Calculated properties

Task: estimate the ωB97M-V//ωB97X-D3(BJ) result for the gas-phase dissociation Co(NH2)(chd)⁻ → Co(chd) + NH2⁻ (chd: 1,3-cyclohexadiene) (remark: not checked against measurements; a ground state's spin is unsure).
Answer: dissociation energy at 0 K 3.48 eV